First-principles data

HSEsol predicts that the (100) surface plane of In4GaP3As2 [Imm2] (4.1 Å thick film) has a calculated smallest direct gap of 2.305 eV.
HSE06 hybrid DFT predicts that KTlCl4 [I41/a] has a calculated smallest direct gap of 3.870 eV.